DFT results

r2SCAN predicts that Al4PtRhSc2 (space group #38) has an electrons per atom (filled shells, Sc 3d) of 1.8, a band centre from the Fermi level (filled shells, Sc 3d) of -2.04 eV, an electrons per atom (filled shells, Rh 4d) of 8.5, a band centre from the Fermi level (filled shells, Rh 4d) of -2.90 eV, an electrons per atom (filled shells, Pt 5d) of 9.0 and a band centre from the Fermi level (filled shells, Pt 5d) of -4.31 eV. r2SCAN predicts that Nb5GeB2 (space group #140) has an electrons per atom (filled shells, Nb 4d) of 4.1, a band centre from the Fermi level (filled shells, Nb 4d) of -2.19 eV, an electrons per atom (filled shells, Ge 4s) of 1.2, a band centre from the Fermi level (filled shells, Ge 4s) of -9.38 eV, an electrons per atom (filled shells, Ge 4p) of 2.9 and a band centre from the Fermi level (filled shells, Ge 4p) of -3.25 eV. r2SCAN predicts that RuIrGaGe (space group F-43m) has an electrons per atom (filled shells, Ru 4d) of 7.5, a band centre from the Fermi level (filled shells, Ru 4d) of -3.04 eV, an electrons per atom (filled shells, Ir 5d) of 8.1, a band centre from the Fermi level (filled shells, Ir 5d) of -3.92 eV, an electrons per atom (filled shells, Ga 4s) of 1.0 and a band centre from the Fermi level (filled shells, Ga 4s) of -8.41 eV. r²SCAN+U predicts that Ca2MnO7P (space group #8) has an electrons per atom (filled shells, Mn 3d) of 4.8, a band centre from the valence band top (filled shells, Mn 3d) of -4.27 eV, an electrons per atom (filled shells, P 3p) of 1.0, a band centre from the valence band top (filled shells, P 3p) of -5.15 eV, an electrons per atom (filled shells, O 2p) of 5.0 and a band centre from the valence band top (filled shells, O 2p) of -2.81 eV.